ωB97M-V//ωB97X-D3(BJ) run on protolytic cleavage of a ligand from Al(CH3)2Cl by HN(CH3)2 yielding Al(N(CH3)2)(CH3)2 and HCl in the gas phase finished: enthalpy of reaction at 298 K = 73.6 kJ mol⁻¹, Gibbs free energy change for the reaction at 100 °C and 1 bar = 86.3 kJ mol⁻¹, Gibbs free energy change for the reaction at 200 °C and 1 bar = 89.6 kJ mol⁻¹, Gibbs free energy change for the reaction at 300 °C and 1 bar = 92.7 kJ mol⁻¹, Gibbs free energy change for the reaction at 400 °C and 1 bar = 95.7 kJ mol⁻¹
ωB97M-V//PBE0-D3(BJ) run on gas-phase reaction TaF4(NEtMe) → TaHF4 + MeN=CHMe (remark: not checked against measurements) finished: reaction enthalpy at 298 K = 194.4 kJ mol⁻¹, G(products) − G(reactants) at 298 K and 1 bar = 145 kJ mol⁻¹, G(products) − G(reactants) at 500 K and 1 bar = 109 kJ mol⁻¹, G(products) − G(reactants) at 700 K and 1 bar = 73 kJ mol⁻¹
PW6B95-D3(BJ)//ωB97X-D3(BJ) run on the gas-phase abstraction InF3 + SiCl3 → InF2 + SiCl3F finished: enthalpy of reaction at 298 K = -218.3 kJ mol⁻¹
r2SCAN-D4//PBE0-D3(BJ) run on gas-phase reaction Si(nPr)(OMe)3 + NH3 → Si(nPr)(NH2)(OMe)2 + MeOH (remark: not checked against measurements) finished: reaction enthalpy at 298 K = 49.3 kJ mol⁻¹
PW6B95-D3(BJ)//ωB97X-D3(BJ) run on the gas-phase reaction HF + Si(OCH3)(OSiH3)3 → CH3OH + SiF(OSiH3)3, second reactant: a molecular model of a methoxy group; surface modeled: silica (remark: not checked against measurements) finished: enthalpy of reaction at 298 K = -36.5 kJ mol⁻¹
CCSD(T)//ωB97X-D3(BJ) run on gas-phase ligand-exchange reaction BCl3 + Al(CH3)3 → BCl2CH3 + Al(CH3)2Cl (remark: not checked against measurements) finished: enthalpy of reaction at 298 K = -114.7 kJ mol⁻¹
ωB97M(2)//PBE0-D3(BJ) run on the gas-phase reaction Sn(iBu)4 → SnH(iBu)3 + Me2C=CH2 (remark: not checked against measurements) finished: reaction enthalpy at 298 K = 96.5 kJ mol⁻¹
PW6B95-D3(BJ)//ωB97X-D3(BJ) run on the gas-phase protolysis InF3 + HCOOH → In(HCOO)F2 + HF finished: enthalpy of reaction at 298 K = -62.8 kJ mol⁻¹
PW6B95-D3(BJ)//ωB97X-D3(BJ) run on gas-phase ligand-exchange reaction NbCl5 + Zn(C2H5)2 → Nb(C2H5)Cl4 + Zn(C2H5)Cl (remark: not checked against measurements) finished: enthalpy of reaction at 298 K = -58.8 kJ mol⁻¹
CCSD(T)//PBE0-D3(BJ) run on gas-phase reaction Ru(CO)4 → Ru(CO)3 + CO (remark: not checked against measurements) finished: reaction enthalpy at 298 K = 162.2 kJ mol⁻¹
CCSD(T)//ωB97X-D3(BJ) run on gas-phase ligand-exchange reaction SiCl4 + SiH2I2 → SiCl3I + SiH2ClI (remark: not checked against measurements) finished: enthalpy of reaction at 298 K = 6.9 kJ mol⁻¹
ωB97M(2)//PBE0-D3(BJ) run on gas-phase reaction TiCp(OMe)3 + H2 → TiCpH(OMe)2 + MeOH (remark: not checked against measurements) finished: reaction enthalpy at 298 K = 113.4 kJ mol⁻¹
r2SCAN+rVV10//PBE0-D3(BJ) run on gas-phase reaction Al(N(CH3)2)2(iPr-amd) → AlH(N(CH3)2)(iPr-amd) + CH3NCH2, iPr-amd: N,N'-diisopropylacetamidinate (remark: not checked against measurements) finished: reaction enthalpy at 298 K = 172.0 kJ mol⁻¹
CCSD(T)//PBE0-D3(BJ) run on the gas-phase reaction Al(Me-amd)(CH3)2 → Al(Me-amd) + C2H6, Me-amd: N,N'-dimethylacetamidinate (remark: not checked against measurements) finished: reaction enthalpy at 298 K = 179.0 kJ mol⁻¹
r2SCAN+rVV10//PBE0-D3(BJ) run on gas-phase reaction cyclo[C(CH3)(SiI3)CHCHCHCH] → MeCp + SiI3 (remark: not checked against measurements) finished: reaction enthalpy at 298 K = 229.9 kJ mol⁻¹
ωB97M-V//ωB97X-D3(BJ) run on the gas-phase protolysis NbCl5 + H2O2 → Nb(OOH)Cl4 + HCl (remark: this method missed its lab check on transition metals' reaction enthalpies) finished: enthalpy of reaction at 298 K = -29.2 kJ mol⁻¹, Gibbs free energy change for the reaction at 100 °C and 1 bar = -23.0 kJ mol⁻¹, Gibbs free energy change for the reaction at 200 °C and 1 bar = -21.6 kJ mol⁻¹, Gibbs free energy change for the reaction at 300 °C and 1 bar = -20.4 kJ mol⁻¹, Gibbs free energy change for the reaction at 400 °C and 1 bar = -19.3 kJ mol⁻¹
r2SCAN+rVV10//PBE0-D3(BJ) run on gas-phase reaction SiCl3OH → SiCl3O + H (remark: not checked against measurements) finished: reaction enthalpy at 298 K = 492.0 kJ mol⁻¹
r2SCAN-D4//ωB97X-D3(BJ) run on gas-phase ligand-exchange reaction Zn(C2H5)2 + AlI3 → Zn(C2H5)I + Al(C2H5)I2 (remark: not checked against measurements) finished: enthalpy of reaction at 298 K = -50.5 kJ mol⁻¹
optB88-vdW//PBE0-D3(BJ) run on the gas-phase reaction CH3F → CH2F + H (remark: not checked against measurements) finished: reaction enthalpy at 298 K = 413.0 kJ mol⁻¹
ωB97M-V//PBE0-D3(BJ) run on gas-phase reaction WOF4 → WF4 + O (remark: not checked against measurements) finished: reaction enthalpy at 298 K = 666.0 kJ mol⁻¹
PBE0-D3(BJ) run on gas-phase reaction Mg(iPr)2 → MgH(iPr) + propene (remark: not checked against measurements) finished: reaction enthalpy at 298 K = 83.8 kJ mol⁻¹, entropy change of the reaction at 298 K and 1 bar = 157 J/(mol K)
PW6B95-D3(BJ)//ωB97X-D3(BJ) run on gas-phase protolysis Ni(CH2CHCH2)Cp + HI → NiCpI + CH3CHCH2 (remark: the same calculation in ωB97M-V missed its lab check on transition metals' reaction enthalpies) finished: enthalpy of reaction at 298 K = -99.7 kJ mol⁻¹
CCSD(T)//PBE0-D3(BJ) run on gas-phase reaction SnH3(nPr) → SnH4 + propene (remark: not checked against measurements) finished: reaction enthalpy at 298 K = 93.9 kJ mol⁻¹
ωB97M(2)//PBE0-D3(BJ) run on the gas-phase reaction Al(EtCp)Cl2 → AlCl2 + EtCp (remark: not checked against measurements) finished: reaction enthalpy at 298 K = 340.7 kJ mol⁻¹
CCSD(T)//PBE0-D3(BJ) run on gas-phase reaction PH2(SiH3) → PH + SiH4 (remark: not checked against measurements) finished: reaction enthalpy at 298 K = 227.7 kJ mol⁻¹
r2SCAN-D4//PBE0-D3(BJ) run on gas-phase reaction Mg(iPr-amd)2 + H2O → Mg(OH)(iPr-amd) + HiPr-amd, iPr-amd: N,N'-diisopropylacetamidinato (remark: not checked against measurements) finished: reaction enthalpy at 298 K = 58.2 kJ mol⁻¹
ωB97M(2)//PBE0-D3(BJ) run on the gas-phase reaction Y(nPr)3 → YH(nPr)2 + propene (remark: not checked against measurements) finished: reaction enthalpy at 298 K = 104.6 kJ mol⁻¹
ωB97M-V//ωB97X-D3(BJ) run on gas-phase ligand exchange InCp + AlH3 → InH + AlH2Cp (remark: not checked against measurements) finished: enthalpy of reaction at 298 K = 76.3 kJ mol⁻¹, Gibbs free energy change for the reaction at 100 °C and 1 bar = 70.8 kJ mol⁻¹, Gibbs free energy change for the reaction at 200 °C and 1 bar = 69.6 kJ mol⁻¹, Gibbs free energy change for the reaction at 300 °C and 1 bar = 68.4 kJ mol⁻¹, Gibbs free energy change for the reaction at 400 °C and 1 bar = 67.2 kJ mol⁻¹
ωB97M-V//PBE0-D3(BJ) run on gas-phase reaction Ga(tBu)Cl2 → GaHCl2 + Me2C=CH2 (remark: not checked against measurements) finished: reaction enthalpy at 298 K = 98.9 kJ mol⁻¹, G(products) − G(reactants) at 298 K and 1 bar = 51 kJ mol⁻¹, G(products) − G(reactants) at 500 K and 1 bar = 16 kJ mol⁻¹, G(products) − G(reactants) at 700 K and 1 bar = -18 kJ mol⁻¹
ωB97M-V//PBE0-D3(BJ) run on gas-phase reaction NbCl5 + HF → NbFCl4 + HCl (remark: not checked against measurements) finished: reaction enthalpy at 298 K = -31.8 kJ mol⁻¹, G(products) − G(reactants) at 298 K and 1 bar = -35 kJ mol⁻¹, G(products) − G(reactants) at 500 K and 1 bar = -37 kJ mol⁻¹, G(products) − G(reactants) at 700 K and 1 bar = -39 kJ mol⁻¹
PBE0-D3(BJ) run on the gas-phase reaction SiHMe(OEt)2 → SiHMe(OH)(OEt) + C2H4 (remark: not checked against measurements) finished: reaction enthalpy at 298 K = 68.8 kJ mol⁻¹, entropy change of the reaction at 298 K and 1 bar = 162 J/(mol K)
r2SCAN-D4//ωB97X-D3(BJ) run on the gas-phase reaction HfCpCl3 + cyclo[OSiH2OSiH2OSiH2] → Hf(OSiH2OSiH2OSiH2(cyclo[CHCHCHCHCH]))Cl3, second reactant: a molecular model of a siloxane ring of three Si; surface modeled: silica (remark: not checked against measurements; the new group bends back onto the metal, which a surface may not allow) finished: enthalpy of reaction at 298 K = 49.0 kJ mol⁻¹